Relaxed structures from a DFT study of a neutral Al atom on Si's site in clean Si(001)-2×1, strained by +3.0% in its plane

They can include metastable forms and reference structures, such as a clean host or a free molecule. Learned potentials proposed many of the starting structures, and made any amorphous part.

A slab (AlH32Si223, net moment 1 μB), relaxed in r2SCAN+rVV10 with the first 64 atoms held:
256
Lattice="15.836 0 0 0 15.836 0 0 0 30" pbc="T T F"
H 1.154 1.98 6
H 2.805 1.98 6
H 5.113 1.98 6
H 6.764 1.98 6
H 9.072 1.98 6
H 10.723 1.98 6
H 13.031 1.98 6
H 14.682 1.98 6
H 1.154 5.939 6
H 2.805 5.939 6
H 5.113 5.939 6
H 6.764 5.939 6
H 9.072 5.939 6
H 10.723 5.939 6
H 13.031 5.939 6
H 14.682 5.939 6
H 1.154 9.898 6
H 2.805 9.898 6
H 5.113 9.898 6
H 6.764 9.898 6
H 9.072 9.898 6
H 10.723 9.898 6
H 13.031 9.898 6
H 14.682 9.898 6
H 1.154 13.857 6
H 2.805 13.857 6
H 5.113 13.857 6
H 6.764 13.857 6
H 9.072 13.857 6
H 10.723 13.857 6
H 13.031 13.857 6
H 14.682 13.857 6
Si 0 1.98 6.942
Si 3.959 1.98 6.942
Si 7.918 1.98 6.942
Si 11.877 1.98 6.942
Si 0 5.939 6.942
Si 3.959 5.939 6.942
Si 7.918 5.939 6.942
Si 11.877 5.939 6.942
Si 0 9.898 6.942
Si 3.959 9.898 6.942
Si 7.918 9.898 6.942
Si 11.877 9.898 6.942
Si 0 13.857 6.942
Si 3.959 13.857 6.942
Si 7.918 13.857 6.942
Si 11.877 13.857 6.942
Si 0 0 8.273
Si 3.959 0 8.273
Si 7.918 0 8.273
Si 11.877 0 8.273
Si 0 3.959 8.273
Si 3.959 3.959 8.273
Si 7.918 3.959 8.273
Si 11.877 3.959 8.273
Si 0 7.918 8.273
Si 3.959 7.918 8.273
Si 7.918 7.918 8.273
Si 11.877 7.918 8.273
Si 0 11.877 8.273
Si 3.959 11.877 8.273
Si 7.918 11.877 8.273
Si 11.877 11.877 8.273
Si 1.981 0 9.601
Si 5.939 0 9.606
Si 9.897 0 9.599
Si 13.855 0 9.606
Si 1.98 3.962 9.597
Si 5.939 3.961 9.604
Si 9.897 3.961 9.597
Si 13.856 3.961 9.604
Si 1.98 7.918 9.595
Si 5.939 7.918 9.603
Si 9.897 7.918 9.596
Si 13.855 7.918 9.603
Si 1.98 11.874 9.597
Si 5.939 11.875 9.604
Si 9.897 11.875 9.597
Si 13.856 11.875 9.604
Si 1.982 1.986 10.924
Si 5.941 1.982 10.935
Si 9.896 1.982 10.922
Si 13.853 1.982 10.935
Si 1.981 5.942 10.922
Si 5.94 5.941 10.935
Si 9.897 5.94 10.922
Si 13.854 5.941 10.935
Si 1.981 9.894 10.922
Si 5.941 9.895 10.935
Si 9.897 9.895 10.922
Si 13.854 9.896 10.935
Si 1.982 13.851 10.924
Si 5.941 13.853 10.935
Si 9.896 13.854 10.922
Si 13.853 13.854 10.935
Si 0.006 1.984 12.253
Si 3.956 1.989 12.258
Si 7.927 1.986 12.259
Si 11.865 1.986 12.258
Si 0.007 5.943 12.253
Si 3.954 5.945 12.256
Si 7.927 5.942 12.258
Si 11.866 5.943 12.257
Si 0.007 9.893 12.253
Si 3.954 9.892 12.256
Si 7.927 9.893 12.258
Si 11.866 9.893 12.257
Si 3.956 13.847 12.258
Si 7.927 13.85 12.259
Si 0.005 13.851 12.253
Si 11.865 13.851 12.258
Si 0.012 -0.001 13.571
Si 3.946 0 13.57
Si 7.928 0 13.577
Si 11.864 0 13.578
Si 0.007 3.966 13.58
Si 3.956 3.973 13.59
Si 7.928 3.968 13.591
Si 11.859 3.968 13.589
Si 0.01 7.918 13.586
Si 3.957 7.918 13.592
Si 7.933 7.918 13.592
Si 11.865 7.918 13.593
Si 0.007 11.869 13.58
Si 3.956 11.864 13.59
Si 7.928 11.868 13.591
Si 11.859 11.869 13.588
Si 1.98 0 14.922
Si 5.933 0 14.868
Si 9.896 0 14.93
Si 13.859 0 14.872
Si 1.978 3.964 14.927
Si 5.946 3.984 14.905
Si 13.851 3.974 14.884
Si 1.982 7.918 14.934
Si 5.949 7.918 14.902
Si 13.857 7.918 14.894
Si 1.978 11.872 14.927
Si 5.947 11.852 14.905
Si 13.851 11.862 14.884
Si 9.892 3.978 14.951
Si 9.898 7.918 14.953
Si 9.892 11.858 14.951
Si 5.92 1.981 16.181
Si 13.864 1.985 16.179
Si 13.849 5.945 16.22
Si 5.964 5.962 16.25
Si 5.964 9.873 16.249
Si 13.849 9.891 16.219
Si 5.919 13.855 16.18
Si 13.864 13.851 16.179
Si 1.977 1.981 16.256
Si 9.89 1.984 16.264
Si 1.983 5.938 16.269
Si 9.897 5.954 16.313
Si 1.982 9.898 16.269
Si 9.896 9.882 16.313
Si 1.977 13.855 16.256
Si 9.89 13.852 16.264
Si 7.855 1.983 17.534
Si 11.923 1.988 17.533
Si 15.799 1.982 17.546
Si 11.923 13.847 17.533
Si 7.855 13.855 17.534
Si 15.799 13.854 17.546
Si 3.986 1.979 17.552
Si 3.994 5.941 17.57
Si 15.803 5.938 17.561
Si 11.913 5.975 17.603
Si 3.994 9.893 17.57
Si 11.914 9.861 17.602
Si 15.803 9.899 17.562
Si 3.986 13.855 17.553
Si 7.905 5.992 17.654
Si 7.905 9.845 17.653
Si 7.811 0 18.848
Si 11.942 -0.001 18.838
Si 3.972 0 18.873
Si 15.785 0 18.863
Si 4.006 3.955 18.883
Si 7.838 3.951 18.878
Si 11.963 3.962 18.874
Si 15.814 3.954 18.879
Si 3.968 7.917 18.895
Si 15.81 7.918 18.882
Si 4.006 11.88 18.883
Si 7.837 11.886 18.877
Si 11.962 11.873 18.873
Si 15.813 11.882 18.88
Si 11.925 7.919 19.003
Si 7.889 7.919 19.123
Si 9.878 -0.001 19.976
Si 9.901 3.79 20.002
Si 9.9 12.045 20.001
Si 1.951 0 20.105
Si 1.995 3.954 20.117
Si 1.961 7.918 20.123
Si 1.995 11.882 20.118
Si 5.888 0 20.309
Si 13.852 0 20.289
Si 5.925 3.946 20.334
Si 13.889 3.944 20.315
Si 13.898 7.918 20.308
Si 5.925 11.889 20.333
Si 13.889 11.892 20.316
Si 5.85 7.917 20.357
Al 9.986 7.923 20.563
Si 9.854 1.873 21.295
Si 9.853 13.962 21.295
Si 1.97 1.973 21.394
Si 1.966 5.936 21.396
Si 1.966 9.901 21.397
Si 1.97 13.862 21.395
Si 5.889 1.964 21.694
Si 13.901 1.962 21.674
Si 5.838 5.926 21.706
Si 13.932 5.927 21.667
Si 5.838 9.909 21.705
Si 13.931 9.909 21.668
Si 5.889 13.872 21.693
Si 13.901 13.873 21.675
Si 9.822 5.229 21.793
Si 9.82 10.604 21.791
Si 8.028 1.863 22.81
Si 11.753 1.965 22.779
Si 11.752 13.871 22.778
Si 8.027 13.971 22.809
Si 0.133 1.872 22.92
Si 3.806 2.062 22.921
Si 3.777 5.834 22.94
Si 0.143 6.026 22.929
Si 11.868 5.953 22.915
Si 0.143 9.809 22.929
Si 11.867 9.881 22.915
Si 3.778 10 22.938
Si 3.807 13.774 22.919
Si 0.134 13.961 22.92
Si 7.88 6.089 22.968
Si 10.596 7.916 23.005
Si 7.879 9.746 22.969
Si 2.933 0 23.604
Si 10.735 0 23.551
Si 0.988 3.945 23.596
Si 2.925 7.918 23.606
Si 0.993 11.889 23.594
Si 8.646 3.993 23.66
Si 10.964 3.994 23.72
Si 8.644 11.841 23.661
Si 10.962 11.841 23.718
Si 0.704 -0.001 24.31
Si 8.535 -0.001 24.267
Si 3.21 3.941 24.296
Si 0.698 7.918 24.303
Si 8.616 7.917 24.306
Si 3.214 11.895 24.296

A slab (AlH32Si223, net moment 3 μB), relaxed in r2SCAN+rVV10 with the first 64 atoms held:
256
Lattice="15.836 0 0 0 15.836 0 0 0 30" pbc="T T F"
H 1.154 1.98 6
H 2.805 1.98 6
H 5.113 1.98 6
H 6.764 1.98 6
H 9.072 1.98 6
H 10.723 1.98 6
H 13.031 1.98 6
H 14.682 1.98 6
H 1.154 5.939 6
H 2.805 5.939 6
H 5.113 5.939 6
H 6.764 5.939 6
H 9.072 5.939 6
H 10.723 5.939 6
H 13.031 5.939 6
H 14.682 5.939 6
H 1.154 9.898 6
H 2.805 9.898 6
H 5.113 9.898 6
H 6.764 9.898 6
H 9.072 9.898 6
H 10.723 9.898 6
H 13.031 9.898 6
H 14.682 9.898 6
H 1.154 13.857 6
H 2.805 13.857 6
H 5.113 13.857 6
H 6.764 13.857 6
H 9.072 13.857 6
H 10.723 13.857 6
H 13.031 13.857 6
H 14.682 13.857 6
Si 0 1.98 6.942
Si 3.959 1.98 6.942
Si 7.918 1.98 6.942
Si 11.877 1.98 6.942
Si 0 5.939 6.942
Si 3.959 5.939 6.942
Si 7.918 5.939 6.942
Si 11.877 5.939 6.942
Si 0 9.898 6.942
Si 3.959 9.898 6.942
Si 7.918 9.898 6.942
Si 11.877 9.898 6.942
Si 0 13.857 6.942
Si 3.959 13.857 6.942
Si 7.918 13.857 6.942
Si 11.877 13.857 6.942
Si 0 0 8.273
Si 3.959 0 8.273
Si 7.918 0 8.273
Si 11.877 0 8.273
Si 0 3.959 8.273
Si 3.959 3.959 8.273
Si 7.918 3.959 8.273
Si 11.877 3.959 8.273
Si 0 7.918 8.273
Si 3.959 7.918 8.273
Si 7.918 7.918 8.273
Si 11.877 7.918 8.273
Si 0 11.877 8.273
Si 3.959 11.877 8.273
Si 7.918 11.877 8.273
Si 11.877 11.877 8.273
Si 5.939 0.001 9.605
Si 9.897 0 9.599
Si 1.979 3.959 9.597
Si 5.938 3.959 9.606
Si 9.897 3.959 9.599
Si 13.857 3.959 9.604
Si 1.979 7.918 9.597
Si 5.939 7.917 9.606
Si 9.898 7.918 9.599
Si 13.857 7.918 9.604
Si 1.978 11.879 9.594
Si 5.939 11.876 9.605
Si 9.897 11.877 9.598
Si 13.858 11.879 9.601
Si 1.978 15.834 9.595
Si 13.858 15.834 9.601
Si 1.977 1.976 10.918
Si 5.94 1.979 10.937
Si 9.897 1.979 10.924
Si 13.86 1.975 10.929
Si 1.98 5.938 10.924
Si 5.94 5.938 10.939
Si 9.897 5.938 10.926
Si 13.856 5.938 10.936
Si 1.976 9.902 10.916
Si 5.939 9.897 10.937
Si 9.897 9.898 10.924
Si 13.86 9.902 10.929
Si 1.979 13.857 10.923
Si 5.939 13.857 10.936
Si 9.896 13.856 10.924
Si 13.856 13.857 10.935
Si 11.876 1.975 12.248
Si 3.944 9.903 12.248
Si 11.877 9.903 12.248
Si 0.007 1.978 12.256
Si 3.946 1.976 12.25
Si 7.926 1.985 12.264
Si 0.007 5.937 12.258
Si 3.951 5.938 12.259
Si 7.926 5.938 12.264
Si 11.871 5.938 12.258
Si 0.008 9.898 12.255
Si 7.925 9.891 12.263
Si 0.007 13.856 12.257
Si 3.951 13.857 12.258
Si 7.924 13.856 12.261
Si 11.869 13.857 12.258
Si 0.008 -0.001 13.586
Si 3.946 0.001 13.585
Si 7.925 0.001 13.589
Si 11.862 0.001 13.585
Si 3.949 3.949 13.578
Si 11.873 3.947 13.576
Si 0.013 3.956 13.587
Si 7.933 3.962 13.599
Si 0.01 7.918 13.585
Si 3.943 7.93 13.574
Si 7.928 7.914 13.598
Si 11.868 7.93 13.573
Si 0.012 11.876 13.585
Si 3.95 11.877 13.584
Si 7.927 11.875 13.588
Si 11.868 11.877 13.585
Si 1.976 0 14.94
Si 5.933 0.005 14.894
Si 9.894 0.004 14.942
Si 13.852 0 14.888
Si 1.983 3.958 14.937
Si 5.929 3.966 14.888
Si 9.921 3.965 14.934
Si 13.858 3.958 14.891
Si 1.979 7.915 14.936
Si 5.919 7.914 14.882
Si 9.915 7.911 14.931
Si 13.854 7.916 14.884
Si 1.981 11.876 14.937
Si 5.937 11.873 14.895
Si 9.899 11.873 14.938
Si 13.86 11.876 14.892
Si 5.942 1.986 16.211
Si 13.854 1.977 16.21
Si 5.895 5.944 16.19
Si 13.874 5.94 16.211
Si 5.938 9.891 16.21
Si 13.857 9.892 16.205
Si 5.933 13.858 16.208
Si 13.854 13.859 16.208
Si 1.981 1.98 16.279
Si 9.89 1.985 16.281
Si 1.974 5.936 16.283
Si 9.954 5.94 16.261
Si 1.981 9.895 16.274
Si 9.892 9.892 16.274
Si 1.978 13.855 16.277
Si 9.892 13.854 16.275
Si 3.999 1.981 17.572
Si 7.878 1.961 17.591
Si 11.909 1.976 17.572
Si 15.798 1.979 17.571
Si 3.985 5.934 17.557
Al 7.895 5.937 17.589
Si 11.937 5.939 17.555
Si 15.804 5.937 17.567
Si 3.994 9.893 17.572
Si 7.879 9.921 17.582
Si 11.911 9.897 17.562
Si 15.801 9.891 17.567
Si 3.992 13.857 17.575
Si 7.875 13.857 17.572
Si 11.909 13.854 17.569
Si 15.797 13.856 17.571
Si 4.015 0.005 18.902
Si 15.805 0.002 18.902
Si 7.842 3.897 18.939
Si 4.002 3.959 18.902
Si 11.906 3.961 18.894
Si 15.775 3.958 18.898
Si 4.018 7.907 18.896
Si 11.94 7.923 18.893
Si 15.81 7.912 18.902
Si 7.876 7.992 18.937
Si 3.986 11.874 18.899
Si 7.843 11.892 18.894
Si 11.913 11.872 18.895
Si 15.769 11.87 18.89
Si 7.876 15.819 18.897
Si 11.928 15.829 18.9
Si 1.998 0 20.135
Si 9.878 3.932 20.124
Si 1.966 3.955 20.114
Si 2.004 7.917 20.132
Si 9.919 7.949 20.125
Si 1.95 11.874 20.109
Si 9.874 11.885 20.102
Si 9.903 15.834 20.129
Si 13.834 3.958 20.329
Si 5.949 7.943 20.339
Si 13.876 7.925 20.324
Si 5.91 11.875 20.344
Si 13.838 11.865 20.333
Si 5.949 15.828 20.338
Si 13.87 15.823 20.325
Si 5.92 3.929 20.361
Si 1.996 1.996 21.424
Si 9.911 1.974 21.438
Si 1.994 5.919 21.418
Si 9.909 5.937 21.382
Si 1.973 9.903 21.409
Si 9.916 9.936 21.431
Si 1.968 13.847 21.407
Si 9.885 13.847 21.407
Si 5.907 1.958 21.731
Si 13.861 1.966 21.689
Si 5.925 5.947 21.691
Si 13.843 5.949 21.693
Si 5.88 9.897 21.723
Si 13.886 9.89 21.72
Si 13.891 13.845 21.7
Si 5.895 13.852 21.718
Si 3.838 1.864 22.945
Si 11.796 1.923 22.919
Si 0.096 1.981 22.901
Si 8.014 1.991 22.905
Si 0.089 5.932 22.894
Si 8.021 5.903 22.876
Si 3.854 6.031 22.92
Si 11.756 6.04 22.901
Si 3.808 9.818 22.946
Si 11.804 9.776 22.943
Si 7.988 9.92 22.898
Si 0.133 10.007 22.934
Si 0.127 13.735 22.931
Si 8 13.824 22.898
Si 3.808 13.936 22.934
Si 11.792 13.866 22.875
Si 8.965 7.918 23.617
Si 1.021 7.95 23.624
Si 2.92 11.876 23.641
Si 1.01 15.79 23.629
Si 3.161 3.954 23.738
Si 10.983 3.973 23.681
Si 10.99 11.823 23.665
Si 8.752 15.82 23.865
Si 0.819 3.96 23.977
Si 8.712 3.955 24.011
Si 8.698 11.864 24.012
Si 11.063 15.802 24.011
Si 3.244 7.914 24.282
Si 11.186 7.905 24.281
Si 0.695 11.874 24.326
Si 3.229 15.818 24.297

A slab (AlH32Si223, net moment 1 μB), relaxed in r2SCAN+rVV10 with the first 64 atoms held:
256
Lattice="15.836 0 0 0 15.836 0 0 0 30" pbc="T T F"
H 1.154 1.98 6
H 2.805 1.98 6
H 5.113 1.98 6
H 6.764 1.98 6
H 9.072 1.98 6
H 10.723 1.98 6
H 13.031 1.98 6
H 14.682 1.98 6
H 1.154 5.939 6
H 2.805 5.939 6
H 5.113 5.939 6
H 6.764 5.939 6
H 9.072 5.939 6
H 10.723 5.939 6
H 13.031 5.939 6
H 14.682 5.939 6
H 1.154 9.898 6
H 2.805 9.898 6
H 5.113 9.898 6
H 6.764 9.898 6
H 9.072 9.898 6
H 10.723 9.898 6
H 13.031 9.898 6
H 14.682 9.898 6
H 1.154 13.857 6
H 2.805 13.857 6
H 5.113 13.857 6
H 6.764 13.857 6
H 9.072 13.857 6
H 10.723 13.857 6
H 13.031 13.857 6
H 14.682 13.857 6
Si 0 1.98 6.942
Si 3.959 1.98 6.942
Si 7.918 1.98 6.942
Si 11.877 1.98 6.942
Si 0 5.939 6.942
Si 3.959 5.939 6.942
Si 7.918 5.939 6.942
Si 11.877 5.939 6.942
Si 0 9.898 6.942
Si 3.959 9.898 6.942
Si 7.918 9.898 6.942
Si 11.877 9.898 6.942
Si 0 13.857 6.942
Si 3.959 13.857 6.942
Si 7.918 13.857 6.942
Si 11.877 13.857 6.942
Si 0 0 8.273
Si 3.959 0 8.273
Si 7.918 0 8.273
Si 11.877 0 8.273
Si 0 3.959 8.273
Si 3.959 3.959 8.273
Si 7.918 3.959 8.273
Si 11.877 3.959 8.273
Si 0 7.918 8.273
Si 3.959 7.918 8.273
Si 7.918 7.918 8.273
Si 11.877 7.918 8.273
Si 0 11.877 8.273
Si 3.959 11.877 8.273
Si 7.918 11.877 8.273
Si 11.877 11.877 8.273
Si 1.978 -0.002 9.595
Si 5.939 0.001 9.605
Si 9.897 0.001 9.598
Si 1.979 3.959 9.597
Si 5.939 3.959 9.606
Si 9.897 3.959 9.599
Si 13.857 3.959 9.604
Si 1.979 7.918 9.597
Si 5.939 7.917 9.606
Si 9.898 7.917 9.599
Si 13.857 7.918 9.604
Si 1.978 11.879 9.594
Si 5.939 11.876 9.605
Si 9.897 11.877 9.598
Si 13.858 11.879 9.602
Si 13.858 15.834 9.602
Si 1.977 1.976 10.918
Si 5.94 1.98 10.938
Si 9.897 1.98 10.924
Si 13.86 1.975 10.93
Si 1.98 5.938 10.924
Si 5.94 5.938 10.939
Si 9.897 5.938 10.926
Si 13.856 5.938 10.936
Si 1.976 9.902 10.916
Si 5.939 9.897 10.937
Si 9.897 9.897 10.923
Si 13.86 9.901 10.929
Si 1.979 13.857 10.922
Si 5.939 13.857 10.936
Si 9.896 13.857 10.923
Si 13.856 13.857 10.935
Si 11.876 1.975 12.249
Si 3.944 9.903 12.247
Si 11.876 9.902 12.247
Si 0.007 1.978 12.256
Si 3.946 1.976 12.25
Si 7.926 1.985 12.265
Si 0.007 5.937 12.258
Si 3.951 5.938 12.26
Si 7.926 5.938 12.264
Si 11.87 5.938 12.259
Si 0.008 9.897 12.254
Si 7.926 9.891 12.263
Si 0.007 13.857 12.257
Si 3.951 13.858 12.258
Si 7.925 13.857 12.26
Si 11.868 13.857 12.258
Si 0.008 0 13.586
Si 3.946 0.001 13.585
Si 7.925 0.002 13.589
Si 11.861 0.002 13.585
Si 3.949 3.949 13.579
Si 11.873 3.947 13.577
Si 0.013 3.956 13.588
Si 7.933 3.962 13.6
Si 0.01 7.918 13.585
Si 3.943 7.93 13.574
Si 7.928 7.914 13.598
Si 11.868 7.929 13.574
Si 0.011 11.876 13.584
Si 3.95 11.877 13.583
Si 7.929 11.875 13.586
Si 11.866 11.877 13.583
Si 1.977 0 14.939
Si 5.934 0.005 14.894
Si 9.893 0.005 14.944
Si 13.851 0.001 14.888
Si 1.983 3.958 14.938
Si 5.929 3.966 14.889
Si 9.921 3.965 14.936
Si 13.859 3.958 14.892
Si 1.979 7.915 14.936
Si 5.919 7.914 14.882
Si 9.915 7.91 14.933
Si 13.853 7.915 14.884
Si 1.982 11.876 14.935
Si 5.939 11.873 14.891
Si 9.899 11.873 14.939
Si 13.857 11.876 14.887
Si 5.943 1.985 16.212
Si 13.854 1.977 16.211
Si 5.895 5.944 16.191
Si 13.875 5.94 16.212
Si 5.94 9.893 16.207
Si 13.854 9.894 16.201
Si 5.935 13.856 16.205
Si 13.851 13.857 16.204
Si 1.982 1.98 16.28
Si 9.89 1.986 16.284
Si 1.974 5.936 16.283
Si 9.954 5.939 16.265
Si 1.981 9.896 16.273
Si 9.892 9.892 16.276
Si 1.978 13.854 16.276
Si 9.892 13.855 16.277
Si 4 1.981 17.573
Si 7.877 1.962 17.595
Si 11.91 1.976 17.575
Si 15.799 1.979 17.572
Si 3.986 5.934 17.558
Al 7.893 5.936 17.593
Si 11.939 5.939 17.558
Si 15.805 5.938 17.569
Si 3.997 9.895 17.568
Si 7.879 9.921 17.584
Si 11.912 9.896 17.564
Si 15.797 9.893 17.56
Si 3.995 13.855 17.571
Si 7.875 13.858 17.573
Si 11.91 13.855 17.57
Si 15.793 13.854 17.565
Si 4.019 -0.001 18.897
Si 7.839 3.897 18.946
Si 4 3.959 18.902
Si 11.908 3.961 18.897
Si 15.779 3.959 18.901
Si 4.022 7.913 18.891
Si 11.943 7.922 18.897
Si 15.809 7.919 18.895
Si 7.875 7.992 18.939
Si 3.987 11.874 18.898
Si 7.843 11.892 18.895
Si 11.912 11.873 18.895
Si 15.763 11.87 18.885
Si 7.876 15.82 18.9
Si 11.93 15.829 18.904
Si 15.803 15.831 18.895
Si 9.904 -0.001 20.131
Si 9.878 3.933 20.126
Si 1.969 3.954 20.12
Si 2.004 7.928 20.117
Si 9.919 7.949 20.125
Si 1.946 11.875 20.103
Si 9.873 11.885 20.104
Si 1.998 15.824 20.119
Si 13.838 3.958 20.331
Si 5.948 7.943 20.342
Si 13.881 7.926 20.328
Si 5.91 11.876 20.345
Si 13.837 11.865 20.334
Si 5.948 15.828 20.34
Si 13.875 15.823 20.329
Si 5.914 3.929 20.368
Si 2.001 1.976 21.41
Si 9.913 1.976 21.439
Si 1.999 5.936 21.403
Si 9.911 5.938 21.385
Si 1.972 9.906 21.402
Si 9.917 9.934 21.429
Si 1.967 13.845 21.4
Si 9.886 13.848 21.409
Si 5.9 1.954 21.738
Si 13.87 1.968 21.695
Si 13.852 5.947 21.698
Si 5.919 5.95 21.699
Si 5.885 9.898 21.725
Si 13.885 9.892 21.723
Si 13.891 13.843 21.703
Si 5.898 13.852 21.721
Si 3.823 1.853 22.945
Si 11.8 1.924 22.92
Si 0.118 1.988 22.892
Si 8.013 1.991 22.905
Si 0.11 5.924 22.885
Si 8.02 5.904 22.878
Si 3.839 6.039 22.92
Si 11.761 6.04 22.902
Si 3.809 9.825 22.944
Si 11.803 9.778 22.946
Si 7.994 9.923 22.901
Si 0.134 10.018 22.938
Si 0.128 13.728 22.936
Si 8.003 13.82 22.902
Si 3.808 13.931 22.932
Si 11.792 13.867 22.879
Si 8.968 7.917 23.617
Si 1.029 7.963 23.62
Si 2.909 11.877 23.642
Si 1.02 15.779 23.629
Si 3.137 3.953 23.741
Si 10.989 3.973 23.687
Si 10.983 11.825 23.666
Si 8.756 15.821 23.862
Si 0.853 3.96 23.951
Si 8.714 3.955 24.01
Si 8.694 11.864 24.032
Si 11.067 15.804 24.016
Si 3.243 7.925 24.271
Si 11.188 7.905 24.283
Si 0.685 11.875 24.347
Si 3.231 15.807 24.294
